## N-decorated asymmetric Σ75 (3 -4 0)/(2 -11 10) GB (52.2°) in fcc Cu, lowest arrangement found, 4.17 solute atoms per nm²
RPBE results
remark: not checked against measurements; the solute changed the boundary's structure
mean solute segregation energy relative to the most stable bulk Cu site (negative for binding): -0.62 eV